r2SCAN run on melt-quenched amorphous Si30.3Al11.2O20.5N38 (remark: a learned potential made the glass) finished: static relative permittivity = 7.64